First-principles data

Formula  Case  Functional  Remark  out-of-plane IR intensity per cell [km/mol]
Si(110) surface with all other sites capped by H  band of the bend of SiH bonded to three Si (4 modes per cell) beside the reacting site before the step Ge2H6(g) → GeH3* + GeH3* (at two bonded surface atoms (bare Ge and bare Ge)), 1.3 nm² cell  DFT-PBEsol  not checked against measurements  1.6
β-Si3N4(10-10) with surface densities of 4.5 nm⁻² for NH2 and 4.5 nm⁻² for NH  band of the symmetric N-C stretch of CH3 bonded to N (3 modes per cell) at the reacting site after the step N-H* + Hf(NMe2)4 → N-Hf(NMe2)3* + HNMe2, 1.3 nm² cell  rev-vdW-DF2  not checked against measurements; the product may have lower forms  26
amorphous SiO2 with 4.1 OH per nm²  band of the bend of OH bonded to Si (the highest in wavenumber of 3 such; one mode per cell) at the reacting site before the step O-H* + (O)2Hf(NEtMe)2* → (O)3Hf(NEtMe)* + HNEtMe (earlier: Hf(NEtMe)4 binds at O-H and loses NEtMe as HNEtMe, then the grafted group loses NEtMe as HNEtMe to another O-H), 1.5 nm² cell  r2SCAN+rVV10  not checked against measurements; one small patch, and a learned potential made the glass  32
bare Mo(110) surface  band of the antisymmetric C-H stretch of CH3 bonded to three Mo (the higher in wavenumber of 2 such; one mode per cell) at the reacting site after the step NMe2* → NMe* + CH3* (earlier: NMe2 is adsorbed alone), 1.1 nm² cell  r2SCAN+rVV10  not checked against measurements; the product may have lower forms  0.4
monoclinic HfO2(001) surface after amination, with 3.8 bridging NH2 per nm² and 3.8 bridging OH per nm²  band of the bend of OH bonded to two Hf (mixed with the rock of CH3 bonded to Si; the lower in wavenumber of 2 such; one mode per cell) at the reacting site after the step N-H* + SiMe3(NMe2) → N-SiMe3* + HNMe2, 1.1 nm² cell  rev-vdW-DF2  not checked against measurements; the product may have lower forms  1.0
a-InGaZnO4 terminated by OH at an areal density of 6.9 nm⁻²  band of the O-H stretch of weakly hydrogen-bonded OH bonded to Ga and In (one mode per cell) at the reacting site before the step O-H* + O-SiH3* → (O)2SiH2* + H2 (earlier: SiH3(NiPr2) binds at O-H and loses NiPr2 as HNiPr2), 1.2 nm² cell  DFT-PBEsol  not checked against measurements; one small patch, and a learned potential made the glass  61